First-principles data

Crystal; System; Functional; Remark; Result
bare Mo(110); "reaction [C6H13S]* + MoO2Cl2 → Cl* + [C6H13S]MoO2Cl* at a full inhibitor layer of hexanethiol (bound by HexSH → C6H13S* + ½ H2; 5.9 per nm²), 1.54 nm² cell"; r²SCAN+rVV10; other bonds change too; "length of the reacting Mo–S bond in the transition-state structure 2.37 Å; min of the two reacting Mo-Cl distances at the TS 2.49 Å; TS Mo···Cl distance, longer reacting contact 2.77 Å"
Si(100)-(2×1), with one NH2 and one H on each dimer, and every NH2 on the same side of the row; "reaction [C4H9S]* + MoCl5 → Cl* + [C4H9S]MoCl4 at a full inhibitor layer of butanethiol (bound by BuSH + NH2* → C4H9S* + NH3; 3.4 per nm²), 1.18 nm² cell"; r²SCAN+rVV10; -; "length of the reacting Mo–S bond in the transition-state structure 2.36 Å; length of the reacting Cl–Si bond in the transition-state structure 2.52 Å; length of the reacting Mo–Cl bond in the transition-state structure 2.48 Å; length of the reacting S–Si bond in the transition-state structure 2.85 Å"